r2SCAN+rVV10 gives one Ne atom on free-standing monolayer 1H-MoS2 with O in place of one S of the upper face (in its physisorption well on the upper side) a height above the sheet's mid-plane of 3.93 Å, an in-plane distance from the defect centre of 0.62 Å, a net Bader charge of neon of -0.01 e, a shortest guest–sheet Ne–O distance of 2.91 Å, a shortest guest–sheet Ne–S distance of 3.46 Å and a shortest guest–sheet Ne–Mo distance of 4.09 Å.
r2SCAN+rVV10 predicts that single Pd atom on free-standing ML h-BN with an N-rich 5-7 tilt grain boundary (N-N bonds, misorientation 21.8°) (at the transition state for passing through) has a h above the central plane of the sheet of 0.21 Å, a net Bader charge of Pd of 0.47 e, a Hirshfeld spin moment of Pd of 0.00 μ_B, a total magnetic moment of 0 μ_B, a shortest Pd-N distance of 1.92 Å and a shortest Pd-B distance of 2.00 Å.